Computed values

1. rhodium (Rh) (space group Fm-3m), unsupported (100) film with a thickness of 1.33 nm, made, 7 atomic layers: PBEsol + non-self-consistent spin-orbit coupling on rescaled r2SCAN geometries DOS at EF 1.30 states/(eV atom)
2. nickel monosilicide (NiSi) (space group Pnma), unsupported nanowire of diameter 0.57 nm with its axis along [001], made, 12 atoms per repeat, as Ni6Si6: PBEsol on rescaled r2SCAN geometries (remark: partly reconstructed from the ideal cut; functionals differ widely on its moments; its moments gain little, and may vanish with more k-points) DOS at EF 1.04 states/(eV atom)
3. Mo3Al (space group Pm-3n), randomly placed Mo vacancies, 12.0 per 100 lattice sites, or 16% of the Mo sites: DFT (PBEsol) DOS at EF 0.68 states/(eV atom)
4. IrAl (space group Pm-3m), randomly distributed H interstitials, 6.1 per 100 lattice sites: LDA on PBEsol geometries (remark: a cell changed shape, which a film might not allow; not fully relaxed) DOS at EF 0.28 states/(eV atom)
5. CoSi2 (space group Fm-3m), free-standing 1.01 nm diameter [110] nanowire, 24 atoms per repeat, as Co8Si16: DFT (r2SCAN) (remark: magnetic here, unlike the bulk, perhaps spuriously; another spin state competes) DOS at EF 0.343 states/(eV atom)
6. molybdenum disilicide (MoSi₂) (space group I4/mmm), unsupported (001) film with a thickness of 0.78 nm, made, 6 atomic layers, both faces Si-terminated and cut 1.29 Å above the next Mo layer, with 9.7 Cl atoms/nm² adsorbed in an ordered layer on the top face: RPBE on rescaled r2SCAN geometries density of states at the Fermi energy per conductor atom 0.661 states/(eV atom)
7. PtAl (space group P213), randomly placed Al atoms on Pt sites, 6.2 per 100 lattice sites, or 12% of the Pt sites: DFT (PBEsol) DOS at EF 0.25 states/(eV atom)
8. niobium arsenide (NbAs) (space group I4₁md), unsupported (001) film with a thickness of 1.18 nm, made, 8 atomic layers, unlike faces with the top one Nb-terminated, with 8.3 Cl atoms/nm² adsorbed in an ordered layer on the top face: PBEsol + non-self-consistent spin-orbit coupling on rescaled r2SCAN geometries density of states at the Fermi energy per conductor atom 0.500 states/(eV atom)
9. RuAl (space group Pm-3m), free-standing 0.63 nm thick (110) film, 3 atomic layers, with 7.9 O atoms/nm² adsorbed in an ordered layer on the top face: DFT (r2SCAN) (remark: magnetic here, unlike the bulk, perhaps spuriously; functionals differ widely on its moments) density of states at the Fermi energy per conductor atom 0.682 states/(eV atom)
10. zirconium nitride (ZrN) (space group Fm-3m), unsupported (100) film with a thickness of 0.23 nm, made, 1 atomic layer: RPBE on rescaled r2SCAN geometries (remark: a slightly lower magnetic state may exist) DOS at EF 0.920 states/(eV atom)
11. hafnium nitride (HfN) (space group Fm-3m), silicon atoms randomly occupying hafnium lattice sites, 2.9 per 100 lattice sites, or 6% of the Hf sites: r2SCAN on PBEsol geometries DOS at EF 0.28 states/(eV atom)
12. tungsten (W) (space group Im-3m), unsupported nanowire of diameter 0.94 nm with its axis along [111], made, 12 atoms per repeat: PBEsol + non-self-consistent spin-orbit coupling on rescaled r2SCAN geometries DOS at EF 1.06 states/(eV atom)